Simulation summary

Ge8Se2TeS5 (space group Cm)
functional: LDA
remark: doubtful: it includes the strain energy of another functional's geometry
energy of mixing from Ge4SeTe3 and Ge4SeS3 in the Pm structure: 26.52 meV/atom